Formula; Symmetry; Case; Method; Remark; Result
CaLaAuGa; #216; -; r²SCAN; without LO-TO splitting; maximum zone-center phonon frequency (no LO-TO splitting) 170 1/cm
ordered In0.5Ga0.375Al0.125Sb; #115; -; PET-OMat-S (machine-learned potential); -; "shear modulus (VRH average) 21.38 GPa; modulus of elasticity (Hill average) 54.42 GPa; C11 72.72 GPa; C12 17.12 GPa; C13 30.52 GPa; C33 57.43 GPa"
ordered InP0.25As0.5Sb0.25; #82; -; GFN1-xTB (tight binding); without LO-TO splitting; maximum zone-center phonon frequency (no LO-TO splitting) 317 1/cm
AuAgCl6; R-3; -1% biaxial strain in the (0001) plane; PBEsol+D3(BJ)-ATM; -; "total energy per atom referenced to zero strain 0.419 meV atom⁻¹; average in-plane stress (σxx + σyy)/2 (tensile > 0) -0.318 GPa"